Computed values

- InAl3N2P2 (No. 156): PET-OMat-S (machine-learned potential) formation energy -0.4 eV per atom